formula & symmetry & system & theory & cell volume per atom [Å^3/atom] \\
\hline
RuCu$_{2}$Ag & P3m1 & - & PBEsol & 13.3 \\
Fr2WOCl5 & I4mm & - & HSE06 & 32.8 \\
Zn$_{5}$CdTe$_{5}$Se & Cm & - & Stillinger-Weber (force field) & 28.2 \\
half-Heusler TiPtGe & - & under uniaxial strain of +1.5% in the [110] direction & WC & 17.5 \\
MgLaNi$_{2}$Ga$_{2}$ & P$\bar{3}$m1 & - & GAM & 18.7 \\
Co$_{2}$NiCu$_{3}$Sn$_{6}$ & R$\bar{3}$ & - & N12 & 17.2 \\
Hg6S5Se & C222 & - & r2SCAN & 26.6 \\
SiH$_{3}$Br & Cmc2$_{1}$ & under 4 GPa & PBEsol+D3 & 12.5 \\